Calculated properties

Calculations on Hg3SSe2 [P-3m1] with PET-MAD-S 1.6 (machine-learned potential) yield a formation energy of -0.10 eV per atom.
With DFT (PBEsol), we obtain for CdZn2SeTe2 [Cm] a formation energy of -0.46 eV per atom.
Calculations on Ge2HfN4 [Pm] with DFT (PBEsol) (remark: doubtful) yield a formation energy of -0.60 eV per atom.
Calculations on boron antimonide [P63/mmc] with DFT-LDA yield a formation energy of 0.89 eV per atom.
Calculations on BaTiS2H2 [Pmm2] with DFT (PBE) yield a formation energy of -0.92 eV per atom.
Calculations on Ca2HfZrO6 [Fm-3m] with SevenNet-0 (machine-learned potential) yield a formation energy of -3.19 eV per atom.
With DFT-LDA, we obtain for SrCaPt3O8 [R3m] a formation energy of -1.72 eV per atom.
With DFT (PBE), we obtain for HfVN2 [Pmmn] a formation energy of -1.26 eV per atom.
Calculations on HZO [P-4m2] with DFT (PBE) yield a formation energy of -3.47 eV per atom.
Calculations on Sr2InTaO6 [P4/mmm] with DFT (PBEsol) yield a formation energy of -2.69 eV per atom.
Calculations on AuScO2 [P4/mmm] with MACE-MPA-0 (machine-learned potential) (remark: doubtful: it includes the strain energy of another functional's geometry) yield a formation energy of -1.49 eV per atom.
Calculations on WZ indium arsenide with PBE+D3(BJ) yield a formation energy of -0.17 eV per atom. Experiment gives InAs (F-43m) a formation enthalpy of -58.6 kJ/mol (298 K).
With rev-vdW-DF2, we obtain for Zn3HgTe4 [R3m] a formation energy of -0.32 eV per atom.
Calculations on In5Ga2SbAs6 [R3m] with PET-OMAD-S (machine-learned potential) yield a formation energy of -0.17 eV per atom.
Calculations on Lu2AuAlSe5 [P3m1] with DFT (PBEsol) (remark: doubtful: it includes the strain energy of another functional's geometry) yield a formation energy of -1.06 eV per atom.
With DFT (PBEsol), we obtain for CuAl3 [Pm-3m] a formation energy of -0.04 eV per atom.
Calculations on α-germanium monosulfide with PET-OMAD-S (machine-learned potential) (remark: doubtful: it includes the strain energy of another functional's geometry) yield a formation energy of -0.31 eV per atom. As measured, it has a formation enthalpy of -69 kJ/mol (298 K).
Calculations on SnSi7C8 [R3m] with PBEsol+D3 (remark: doubtful: it includes the strain energy of another functional's geometry) yield a formation energy of -0.05 eV per atom.
Calculations on CsNO [Amm2] with DFT (PBEsol) yield a formation energy of -0.30 eV per atom.
With optB88-vdW, we obtain for CoAuCu [P3m1] a formation energy of 0.27 eV per atom.
Calculations on laitakarite (Bi4Se3) [R-3m] with SevenNet-l3i5 (machine-learned potential) (remark: doubtful: it includes the strain energy of another functional's geometry) yield a formation energy of -0.27 eV per atom.
With revPBE, we obtain for SnGe7Si4 [Cm] (remark: doubtful: it includes the strain energy of another functional's geometry) a formation energy of 0.08 eV per atom.
With DFT (PBEsol), we obtain for NbW [P21/m] (remark: doubtful: it includes the strain energy of another functional's geometry) a formation energy of -0.05 eV per atom.
Calculations on Na2BiSbTe4 [C2/m] with DFT (PBEsol) yield a formation energy of -0.48 eV per atom.
Calculations on TaNbO5 [Pmn21] with MS2 (remark: doubtful: it includes the strain energy of another functional's geometry) yield a formation energy of -2.76 eV per atom.
Calculations on Co8GeSi7 [Cm] with r2SCAN meta-GGA (remark: doubtful: it includes the strain energy of another functional's geometry) yield a formation energy of -0.37 eV per atom.
With r2SCAN meta-GGA, we obtain for LiHF2 [R-3m] a formation energy of -2.46 eV per atom. In experiments on LiHF2 (R-3m), the formation enthalpy is -225.22 kcal/mol (298 K).
With AM05, we obtain for MoPtMn2 [F-43m] (remark: doubtful: it includes the strain energy of another functional's geometry) a formation energy of 0.12 eV per atom.
With PBE+D3(BJ), we obtain for MoVS2Se2 [P3m1] a formation energy of -0.84 eV per atom.
Calculations on CSi3O8 [Cmmm] with DFT (PBEsol) yield a formation energy of -1.91 eV per atom.
Calculations on TiCoNiSi6 [P3m1] with DFT (PBEsol) yield a formation energy of -0.48 eV per atom.
With r2SCAN meta-GGA, we obtain for Ti5SnN6 [C2/m] a formation energy of -1.38 eV per atom.